Computed values

PtNO2F6 (space group Cmmm) by r²SCAN+D3(BJ) => a 6.538 Å, unit-cell edge length b 6.876 Å, c 5.538 Å, density 4.736 g/cm^3, mean distance to the closest neighbouring atom 1.672 Å
Ni9AlSn2 (space group I4/mmm), I4/mmm order with 56% unlike pairs by PET-OMat-S (machine-learned potential) => enthalpy of formation -0.3 eV atom⁻¹
Ti4RhCu (space group Cmmm) by PET-MAD-S 1.6 (machine-learned potential) => Hill shear modulus 61.24 GPa, Young's modulus E in the Hill approximation 159.4 GPa, Voigt-Reuss-Hill Poisson ratio ν_VRH 0.301, longitudinal wave velocity of the polycrystalline aggregate 5.761 km/s, polycrystalline transverse sound velocity 3.074 km/s, Debye temperature from elastic constants 412.0 K
ZrGe5N8 (space group I-4) by DFT-r2SCAN => a 6.984 Å, c 6.920 Å, density 5.574 g/cm^3, mean distance to the closest neighbouring atom 1.857 Å
CsRbMgCrH6 (space group P3m1), no spin by DFT-HSE06 (remark: doubtful: it includes the strain energy of another functional's geometry) => energy relative to the FM-initialized state 2429 meV per Cr atom
C6H2F4O2 (space group P21/c), at 0.5 GPa by rVV10 => theoretical Eg 2.7 eV
CuSiO3 (space group Pmma), -0.8% biaxial strain parallel to (001) by AM05+SOC (remark: not the ground state) => magnetization M 0.2 μ_B/atom
RuPN (space group Cm) by N12 (remark: doubtful: it includes the strain energy of another functional's geometry) => enthalpy of formation -0.1 eV atom⁻¹
Y2InC (space group P63/mmc) by DFT-PBEsol => K0 72 GPa
TiNb2PtCu6 (space group P4mm) by PET-OMat-S (machine-learned potential) => lowest zone-center optical phonon frequency (negative if imaginary) 50.29 cm-1
PtCo3 (space group Pm-3m), -0.8% biaxial strain parallel to (110) by DFT-PBEsol => DOS near EF (about ±0.2 eV) 1.208 states/eV per atom, average vF 3.070 10⁵ m/s, degree of spin polarisation around EF -63.38 %, largest atomic spin magnetic moment 1.719 Bohr magnetons, atomic orbital magnetic moment (most magnetic element) 0.069 Bohr magnetons, E(ε) − E(0) 2.440 meV per atom
Ag4Hg5Al (space group P4/mmm), lattice parameters set to Ag4Zn5Al values by MS-B86bl (remark: doubtful) => DOS near EF (about ±0.2 eV) 0.253 states/eV per atom
Hg3Zn3Se4Te2 (space group P3m1), -1.5% uniaxial strain along [0001] by SCAN+rVV10 => theoretical Eg 0.0 eV
RbAgSiCl6 (space group P312), P = 1 GPa by DD-r²SCANH => energy at which optical absorption first reaches 10 per micrometre 8.220 eV, reflectivity R(λ = 589 nm) 5.624 %, refractive index n (λ = 589 nm) 1.622, k at 589 nm 0.000, refractive index n (λ = 193 nm) 1.788, k at 193 nm 0.009
Pd10CdGaAs2 (space group Pmmm) by DFT-r2SCAN => theoretical Eg 0.0 eV
Rb2MgMnF6 (space group Fm-3m), ferromagnetic by DFT-r2SCAN => me* 0.48 m₀